DFT results

According to LDA, a nanosheet of 2H-niobium disulfide (No. 194) (thickness 1 layer) has a N(E) within ~0.2 eV of EF of 0.921 states/eV per atom.